Calculated properties

Ca4CdO5 (space group I4/m), Y on Ca's site
functional: the study of a defect (r²SCAN+rVV10, against HSE06's band edges, with one trapped carrier's self-interaction removed)
mid-gap defect formation energy in the most favourable chemical-potential limit: -0.20 eV

cesium ditungstate (space group P-1, no. 2), (100) surface
functional: DFT (r2SCAN)
surface formation energy: 0.17 J m⁻²

AlTiSbO6 (space group Pnc2, no. 30), (010) surface
functional: DFT (r2SCAN)
surface formation energy: 1.90 J m⁻²

La4Ni3Ir (space group Imm2, no. 44)
functional: DFT (r2SCAN)
bulk modulus K: 56 GPa

Sr2CeRuO6 (space group P2_1/c, no. 14)
functional: DFT (r2SCAN)
E(lowest non-FM order) − E(FM): -1.1 meV per magnetic atom

UTaC2 (space group P6_3/mmc, no. 194), (10-10) surface
functional: DFT (r2SCAN)
WF: 2.93 eV

ordered In0.5Al0.5P (space group Pmn2_1, no. 31)
functional: DFT (r2SCAN)
modulus of rigidity: 42 GPa
modulus of elasticity: 107 GPa

KLaO2 (space group P6_3/mmc, no. 194)
functional: DFT (r2SCAN)
net magnetic moment μ: 0.00 μB per atom

SrMo2Si2C (space group P4/mmm, no. 123), (001) surface
functional: DFT (r2SCAN)
remark: on (001), next to Si and Sr
DFT-r2SCAN reaction barrier for H2 dissociation starting from the free molecule and clean surface: 0.52 eV
activation barrier E_a for H2(ads) dissociation calculated with the r2SCAN functional: 0.65 eV
r2SCAN transition-state energy for H2 dissociation: 0.52 eV

Ca2Ta3N6 (space group P-31m)
functional: DFT (r2SCAN)
calculated density: 8.05 g/cm3
atomization energy per atom: 6.38 eV atom⁻¹
electronic DOS g(E_F): 0.29 per eV per atom

K12BaY13SbS25 (space group P1, no. 1)
functional: hybrid DFT (HSE06)
computed VBM–CBM gap: 1.98 eV

MnFeCo2 (space group P4/mmm, no. 123), (112) surface
functional: DFT (r2SCAN)
surface formation energy: 2.72 J m⁻²

Sr3PtHf2O9 (space group P21/c)
functional: DFT (r2SCAN)
calculated density: 8.05 g/cm3
energy relative to the most stable decomposition products: -2 meV per atom
atomization energy per atom: 6.31 eV atom⁻¹

ThRuZnH2 (space group P6_3/mmc, no. 194)
functional: DFT (PBEsol)
calculated density: 10.25 g/cm3
electronic DOS g(E_F): 0.58 per eV per atom

Na6Ca(SO4)4 (space group P-1, no. 2)
functional: r²SCAN+rVV10
net magnetic moment μ: 0.00 μB per atom

SmYV2O6 (space group P2_1/m, no. 11)
functional: DFT (r2SCAN)
calculated density: 6.37 g/cm3
energy relative to the most stable decomposition products: -2 meV per atom

Zn2BeO3 (space group Imm2, no. 44)
functional: hybrid DFT (HSE06)
computed minimum vertical gap between the valence and conduction bands: 3.56 eV

Ti2CuAu (space group P4/nmm, no. 129)
functional: DFT (r2SCAN)
modulus of rigidity: 62 GPa
modulus of elasticity: 163 GPa

CsAg2VSe4 (space group Ama2, no. 40)
functional: r²SCAN+rVV10
modulus of rigidity: 5 GPa
modulus of elasticity: 15 GPa

Sc4Zr2Cu8Be12Zn3 (space group I4/mmm, no. 139)
functional: DFT (r2SCAN)
calculated density: 5.40 g/cm3
energy relative to the most stable decomposition products: 18 meV per atom
atomization energy per atom: 4.01 eV atom⁻¹
electronic DOS g(E_F): 0.34 per eV per atom

ordered SnTe0.5Se0.5 (space group Pmc2_1, no. 26), (010) surface
functional: r²SCAN+rVV10
surface formation energy: 0.33 J m⁻²

Bi2Mg16Cd7Te23 (space group P1, no. 1)
functional: HSEsol
V/N: 33.8 Å³ per atom

Ca9Y2O12 (space group C2/m, no. 12)
functional: hybrid DFT (HSE06)
enthalpy of formation: -3.11 eV atom⁻¹

PbMgGeS4 (space group I-4, no. 82)
functional: DFT (r2SCAN)
computed VBM–CBM gap: 2.69 eV

MgZrO3 (space group R-3)
functional: DFT (r2SCAN)
bulk modulus K: 156 GPa

LaBi10AuTa4O28 (space group P1, no. 1)
functional: DFT (r2SCAN)
calculated density: 9.18 g/cm3
energy relative to the most stable decomposition products: 33 meV per atom
atomization energy per atom: 5.19 eV atom⁻¹

HfTaSe4 (space group P2/m, no. 10)
functional: r²SCAN+D4
modulus of rigidity: 25 GPa
modulus of elasticity: 61 GPa

Sr2Cu2MgTiS6 (space group P2_1/c, no. 14), (10-1) surface, against: TiO2
functional: band alignment (HSE06, as a correction to r²SCAN+rVV10)
ΔE_c vs rutile TiO2 (HSE06, most stable face): 1.49 eV
HSE06 valence band offset E_v(rutile TiO2) − E_v(material): -3.77 eV
HSE06 minimum band offset relative to rutile TiO2: -3.77 eV

La2PtSi2 (space group C2/m, no. 12)
functional: DFT (r2SCAN)
calculated density: 7.40 g/cm3
energy relative to the most stable decomposition products: 16 meV per atom
atomization energy per atom: 5.64 eV atom⁻¹
electronic DOS g(E_F): 0.44 per eV per atom

vanadium dioxide(R), spin-unpolarized
functional: DFT (r2SCAN)
calculated density: 4.78 g/cm3
atomization energy per atom: 6.00 eV atom⁻¹
electronic DOS g(E_F): 0.847 per eV per atom
measured: VO2 (P21/c): cohesive energy 5.96 eV per atom (heats of formation); VO2 (tetragonal, P42/mnm): density 4.65 g/cm³ (theoretical density)

Sr2YAlO5 (space group Imma, no. 74), (100) surface
functional: DFT (r2SCAN)
surface formation energy: 1.11 J m⁻²

Lu2SeS2 (space group Fddd, no. 70)
functional: r²SCAN+rVV10
calculated density: 6.65 g/cm3
energy relative to the most stable decomposition products: -2 meV per atom
atomization energy per atom: 5.86 eV atom⁻¹